Simulation summary

r2SCAN+rVV10 gives glassy In25.3Hf10.7Zn2.3O61.7 (remark: a learned potential made the glass) a harmonic heat capacity (500 K) of 0.381 J/(g K) and a harmonic heat capacity (600 K) of 0.391 J/(g K).

r2SCAN+rVV10 predicts that glassy arsenic-selenium-sulfur (5 at.% As, 68 at.% Se and 27 at.% S) (remark: a learned potential made the glass; this method failed its lab check; its conductivities tend to be low) has a Allen-Feldman thermal conductivity (100 K) of 0.119 W/(m K), a Allen-Feldman thermal conductivity (150 K) of 0.124 W/(m K), a Allen-Feldman thermal conductivity (200 K) of 0.125 W/(m K), a Allen-Feldman thermal conductivity (250 K) of 0.126 W/(m K), a Allen-Feldman thermal conductivity (400 K) of 0.127 W/(m K) and a Allen-Feldman thermal conductivity (500 K) of 0.128 W/(m K).

r2SCAN+rVV10 predicts that glassy Al2O3-GeO2-TiO2 (30.9 mol% TiO2 and 23.5 mol% Al2O3, balance GeO2) (remark: a learned potential made the glass) has a density of 3.838 g/cm³, a Young's modulus of 105.307 GPa, a mean coordination of the cations of 4.745, a mean bond length of 1.836 Å and a formation energy of -2.634 eV/atom.

r2SCAN+rVV10 predicts that glassy Zr15La14.3Ba5.6Ge2.6O62.4 (remark: a learned potential made the glass) has a Cahill-Pohl minimum thermal conductivity at 300 K of 0.79 W/(m K), a Cahill-Pohl minimum thermal conductivity at high temperature of 0.86 W/(m K), a longitudinal speed of sound of 4.79 km/s and a transverse speed of sound of 2.46 km/s.

r²SCAN predicts that amorphous Fe89Hf11 (remark: a learned potential made the glass; some cells are partly ordered) has a density of 8.84 g/cm³.

r2SCAN+rVV10 predicts that glassy silicon-tellurium-selenium (5 at.% Si, 49 at.% Te and 46 at.% Se) (remark: a learned potential made the glass) has a static dielectric constant of 25.9.

r2SCAN+rVV10 predicts that amorphous Ge30S40Se30 (remark: a learned potential made the glass) has a density of 3.31 g/cm³.

r2SCAN+rVV10 gives glassy tin-arsenic-tellurium (15 at.% Sn, 50 at.% As and 35 at.% Te) (remark: a learned potential made the glass; its conductivities tend to be high) a Cahill-Pohl minimum thermal conductivity at 300 K of 0.29 W/(m K), a Cahill-Pohl minimum thermal conductivity at high temperature of 0.29 W/(m K), a longitudinal speed of sound of 2.42 km/s and a transverse speed of sound of 1.30 km/s.

r2SCAN+rVV10 gives glassy gallium-germanium-selenium (30 at.% Ga, 39 at.% Ge and 31 at.% Se) (remark: a learned potential made the glass; this method failed its lab check; its conductivities tend to be low) a Allen-Feldman thermal conductivity (600 K) of 0.313 W/(m K).

r2SCAN+rVV10 gives glassy In26.8Al13.2O60 (remark: a learned potential made the glass) a Cahill-Pohl minimum thermal conductivity at 300 K of 0.98 W/(m K), a Cahill-Pohl minimum thermal conductivity at high temperature of 1.1 W/(m K), a longitudinal speed of sound of 5.26 km/s and a transverse speed of sound of 2.73 km/s.

r²SCAN predicts that glassy Si20.8Al8.6Y6.5O64.2 (remark: a learned potential made the glass) has a formation energy of -3.103 eV/atom.

r2SCAN+rVV10 predicts that amorphous Si56Al30P14 oxide (remark: a learned potential made the glass; this method failed its lab check; its conductivities tend to be low) has a Allen-Feldman thermal conductivity (600 K) of 1.09 W/(m K).